Simulation summary

- SrCa2O3 (space group P-3m1): r2SCAN magnetic moment per atom 0.00 μB per atom
- Co$_2$Fe$_7$ (space group P$\bar{3}$m1, #164): r2SCAN+DMFT at 600 K with a fixed double counting thermoelectric power factor S²σ of the paramagnetic phase at 600 K from DMFT 0.0 μW/(cm K²)
- (112) Sn$_4$PdNi surface (space group P4/mmm, #123), spin-restricted: r2SCAN electron work function 4.47 eV
- In$_6$Se$_3$S$_2$ (space group R$\bar{3}$m, #166): r2SCAN+rVV10 shear modulus 18 GPa, E-modulus 48 GPa